1. AlN(10-10) slab with each top Al terminated by a single OH and each top N by a single H, Ti atom (bonded to 4 Cl, and to 2 O of the surface) of intact adsorbed TiCl4, coverage 1.08 per nm²: r²SCAN on r²SCAN+rVV10 geometries (remark: the surface is metastable, as it has a lower form) Bader effective charge of titanium in the ground state 2.14 e
2. bare TiSi2 (001) substrate (C54 phase), surface Ti atom (bonded to H and 7 Si, and to C of the adsorbate; level with the adsorbate-free surface's top heavy atom) beside intact adsorbed SiH3(NiPr2), coverage 0.64 per nm²: r²SCAN on r²SCAN+rVV10 geometries (remark: the thin slab distorts; the surface is metastable, as it has a lower form; a bond of the surface opens) Bader effective charge of titanium in the ground state 1.25 e, Bader charge on Ti in the core-hole state, including the charge of the hole 0.85 e
3. ZrN (zirconium mononitride) in Fm-3m, No. 225, Ti dopant at an Zr lattice site, cation-plane coherent TB on (111),: r2SCAN Bader charge of Ti at the site nearest the fault plane 1.50 e, distance between titanium and its closest atom, for Ti on the site nearest the fault plane 2.307 Å, Bader charge on Ti in the bulk-like region far from the fault 1.73 e, nearest-neighbor distance of Ti far from the fault 2.232 Å, relaxation volume at a bulk-like site far from the fault plane -4.5 Å³
4. an extra Ti atom in amorphous Hf41Si11N48, relaxed from the largest voids, mean over sites: r2SCAN (remark: a learned potential made the glass) QTAIM charge of Ti at the saddle point of the hop with the smallest migration barrier 1.38 e, Bader volume of Ti at the saddle point of the lowest-barrier hop 11.1 Å³, magnetic moment on Ti at the transition state for the lowest-energy-barrier hop 0.3 μB, minimum Ti–neighbour separation at the saddle point of the most facile hop 1.97 Å
5. Si(100)-(2×1), with one OH and one H on each dimer, and every OH on the same side of the row, Ti atom (in C4H12O4Ti; bonded to 4 O, and to O of the surface) of reacted Ti(OMe)4 (turned into C4H13O5Ti (with OH from the slab, on Si)), coverage 0.85 per nm²: r²SCAN on r²SCAN+rVV10 geometries (remark: the surface is metastable, as it has a lower form; other products may be lower) Bader effective charge of titanium in the ground state 2.26 e
6. an extra Ti atom in amorphous Zr41Si11N48, relaxed from the largest voids, mean over sites: r2SCAN (remark: a learned potential made the glass) QTAIM charge of Ti at the saddle point of the hop with the smallest migration barrier 1.42 e, Bader volume of Ti at the saddle point of the lowest-barrier hop 11.7 Å³, magnetic moment on Ti at the transition state for the lowest-energy-barrier hop 0.5 μB, minimum Ti–neighbour separation at the saddle point of the most facile hop 1.97 Å
7. TiO2(001) (anatase, hydroxylated, terminal OH at 4.7 nm⁻²), surface Ti atom (bonded to 5 O, and to O of the adsorbate; 1.3 Å below the adsorbate-free surface's top heavy atom) beside the adsorbed product of the step O-TiI3* + H2O → O-TiI2(OH)* + HI (earlier: TiI4 binds at O-H and loses I as HI), coverage 0.78 per nm²: r²SCAN on r²SCAN+rVV10 geometries (remark: the real surface's full reconstruction is left out; the product may have lower forms; less sure, as electrons probably drifted into a level that the hole pulls down) Bader charge on Ti in the core-hole state, including the charge of the hole 2.07 e
8. TiN(001)/a-Al2O3/TiN(001) stack with 5.2 extra O atoms per nm², Ti atom (bonded to 4 N at 1.98 to 2.17 Å and 2 O at 2.15 to 2.22 Å; 3.2 Å from the defect's centre; in the electrode's outer plane) at Al on N's site (2.1 Å into the amorphous Al2O3 from the electrode's outer plane) in a stack: r2SCAN (remark: one small model of the interface; the stack has a lower, rebuilt form; includes a wider rearrangement of the stack; atoms move off their sites) Bader atomic charge QB(Ti) in the electronic ground state 1.95 e
9. MgO in Fm-3m, B on Mg's site next to Ti on Mg's site, charge +3, atom: Ti with 6 O at 1.92 to 2.08 Å, part of the defect: r2SCAN ground-state partial charge on titanium from Bader analysis 2.27 e
10. bare Au(111) slab, Ti atom (in Cl3Ti; bonded to 3 Cl, and to 3 Au of the surface) of the adsorbed product of the step TiCl4 → TiCl3* + Cl*, coverage 0.86 per nm²: r²SCAN on r²SCAN+rVV10 geometries (remark: the real surface's full reconstruction is left out; the product may have lower forms) Bader effective charge of titanium in the ground state 1.87 e, Bader charge on Ti in the core-hole state, including the charge of the hole 1.49 e, screening electrons gained by the adsorbate with the core hole (Bader count, which overstates charge transfer) 1.21
11. Mo3Si (trimolybdenum silicide) in Pm-3n, No. 223, Ti diffusion by exchange with a vacancy, on Mo's site, paired with a vacancy of Mo: r2SCAN Bader atomic charge of titanium in the transition-state configuration 1.21 e, m_Ti at the TS 0 μB, relaxation volume ΔV_rel at the transition state -1.9 Å³, shortest Ti–Mo separation in the transition-state geometry 2.43 Å, shortest Ti–Si separation in the transition-state geometry 2.68 Å
12. orthorhombic Hf0.5Zr0.5O2 between TiN(111) electrodes with 5.6 more O per nm², Ti atom (bonded to 4 N at 2.08 to 2.12 Å and 2 O at 2.17 to 2.41 Å; bonded to the added N; in the electrode's outer plane that the polarization points away from) at N on O's site (1.3 Å outside the electrode's outer plane that the polarization points away from) in a stack: r2SCAN (remark: one small model of the interface; the oxide has a head-to-head domain wall) Bader atomic charge QB(Ti) in the electronic ground state 1.79 e